DFT results

Within r²SCAN+rVV10, single-layer Ga2S3 with an α-In2Se3-type structure (at -1% biaxial strain, uniform polarization reversal at fixed lattice, starting with the fourfold metal below and sixfold above, s is the path length over all atoms) (remark: not checked against measurements) is found to have a ΔE at s = 1.97 Å of 109.3 meV per 5-atom cell.